DFT results

1. HfZr4Hg (P4/mmm), on the lattice of HfZr4Zn: DFT-PBEsol elastic constant C33 154.6 GPa, elastic constant C44 55.72 GPa, isotropic Poisson ratio (VRH) 0.365, longitudinal wave speed cL in a polycrystal 4.146 km/s, S-wave velocity of the polycrystalline material 1.911 km/s, Debye temperature ΘD from the average sound velocity 233.3 K
2. MgZn3C4N8 (R-3m): BEEF-vdW elastic constant C33 358.2 GPa, elastic constant C44 14.18 GPa, isotropic Poisson ratio (VRH) 0.351
3. BaPdO3 (P6_3mc): DFT-PBEsol elastic constant C33 197.8 GPa, elastic constant C44 12.02 GPa, isotropic Poisson ratio (VRH) 0.322, longitudinal wave speed cL in a polycrystal 4.054 km/s, S-wave velocity of the polycrystalline material 2.078 km/s, Debye temperature ΘD from the average sound velocity 282.3 K
4. Mg2Y3Al (P-3m1), on the lattice of Mg2Y3In: DFT-PBEsol elastic constant C33 110.2 GPa, elastic constant C44 25.39 GPa, isotropic Poisson ratio (VRH) 0.232, longitudinal wave speed cL in a polycrystal 4.821 km/s, S-wave velocity of the polycrystalline material 2.849 km/s, Debye temperature ΘD from the average sound velocity 317.3 K
5. As2Se3 (arsenic selenide) (P-3m1): rev-vdW-DF2 elastic constant C33 46.71 GPa, elastic constant C44 9.56 GPa, isotropic Poisson ratio (VRH) 0.285 [experiment: As2Se3 (amorphous): Poisson's ratio = 0.294 (298 K)]
6. MgB2Se4 (I4/m), on the lattice of MgB2S4: DFT-PBEsol elastic constant C33 183.4 GPa, elastic constant C44 29.15 GPa, isotropic Poisson ratio (VRH) 0.330, longitudinal wave speed cL in a polycrystal 4.811 km/s, S-wave velocity of the polycrystalline material 2.422 km/s, Debye temperature ΘD from the average sound velocity 316.0 K
7. Sc2FeAl4Si2 (I4/mmm): HSEsol elastic constant C33 224.2 GPa, elastic constant C44 60.29 GPa, isotropic Poisson ratio (VRH) 0.250, longitudinal wave speed cL in a polycrystal 7.536 km/s, S-wave velocity of the polycrystalline material 4.351 km/s, Debye temperature ΘD from the average sound velocity 569.2 K
8. RhSBr (P3m1): r²SCAN+rVV10 elastic constant C33 33.23 GPa, elastic constant C44 8.28 GPa, isotropic Poisson ratio (VRH) 0.281
9. Zr2V4TaMoGe4 (I4mm): DFT-PBEsol elastic constant C33 349.0 GPa, elastic constant C44 92.81 GPa, isotropic Poisson ratio (VRH) 0.342, longitudinal wave speed cL in a polycrystal 5.626 km/s, S-wave velocity of the polycrystalline material 2.757 km/s, Debye temperature ΘD from the average sound velocity 370.2 K
10. Cs2MnF4 (cesium tetrafluoromanganate(II)) (I4/mmm): DFT-PBEsol (remark: not the ground state) elastic constant C33 54.07 GPa, elastic constant C44 9.23 GPa, highest spin moment of any atom 4.308 μ_B, isotropic Poisson ratio (VRH) 0.321, longitudinal wave speed cL in a polycrystal 3.344 km/s, S-wave velocity of the polycrystalline material 1.717 km/s
11. Bi3O4I (P4/mmm): DFT-PBEsol elastic constant C33 73.77 GPa, elastic constant C44 27.28 GPa, isotropic Poisson ratio (VRH) 0.273, longitudinal wave speed cL in a polycrystal 3.564 km/s, S-wave velocity of the polycrystalline material 1.991 km/s, Debye temperature ΘD from the average sound velocity 248.2 K
12. Ba2Pt2Pd2P3 (I-4m2): DFT (r2SCAN) elastic constant C33 178.6 GPa, elastic constant C44 45.46 GPa, isotropic Poisson ratio (VRH) 0.322, longitudinal wave speed cL in a polycrystal 4.330 km/s, S-wave velocity of the polycrystalline material 2.219 km/s, Debye temperature ΘD from the average sound velocity 271.1 K